Computed values

We ran r²SCAN+rVV10 on rev-vdW-DF2 geometries on an ordered monolayer of the phosphonic acid C6H7O3P (R-PO(OH)2 → RPO3* + H2, R = phenyl) on bare Rh(111) substrate (remark: this kind of calculation missed its lab check) and found that its grafting density σ with minimum energy per molecule (σ = 3.22, 4.02 or 4.6) is 4.02 molecules/nm². When the (Hf_La–v_O) defect complex in hexagonal La2O3 (charge 0, spin 1/2, on the O site with 4 La at a mean 2.39 Å, about Cs symmetry, nucleus: La with 7 O at 2.37 to 2.78 Å, 3.86 Å from the atom with the most spin) is calculated with DD-PBE0 on HSE06 geometries (remark: this charge is never the stable one), the Voronoi spin population of the atom is 0.040 electrons.